Crystal	Space group	System	Theory	Remark	Total magnetization of the cell [μB]
Ti5VN3	Cmmm	Fe substituting for V, 1 in 4	HSE12	doubtful: the cells may be in different spin or electronic states, so their differences needn't come from the stated change	6.247